1. Nb6CsI11 in P6322: r²SCAN+rVV10 in-plane (ab) hole effective mass 24 m0, c-axis hole effective mass 12 m0
2. GeV2O4F2 in Pnma: r²SCAN+U C11 214 GPa, C12 82.7 GPa, C13 99.1 GPa, C22 177 GPa, C23 73.7 GPa, C33 166 GPa
3. Rb4CuHg3F12 in I4/mmm: r²SCAN nearest-neighbour Cu–F distance 1.93 angstrom, nearest-neighbour Hg–F distance 2.13 angstrom, nearest-neighbour Rb–F distance 3.13 angstrom
4. NiMgGeO4 in Imma: r²SCAN+U bulk-to-shear modulus ratio 1.92, longitudinal speed of sound 7.90 km/s, shear-wave speed cs 4.38 km/s, average sound velocity 4.88 km/s, Debye temperature θD 675 K, theoretical minimum κL 2.0 W/mK
5. Ag2Pd7Ba3 in R-3m: r²SCAN volume 20.9 Å3/atom
6. NpRb3Sb2Te6 in C2/m: r²SCAN+rVV10 unsigned on-site spin magnetic moment (Np, w/ SOC) 3.71 Bohr magnetons
7. Ga2InCdSr in I-4m2: r²SCAN resistivity × MFP, worst axis 31.4 ×10⁻¹⁶ Ω m²
8. Ba2AgGa in P4/mmm: r²SCAN Ga 4p orbital occupancy per atom 2.9, barycentre of the filled part of the Ga 4p band referenced to the Fermi energy -0.85 eV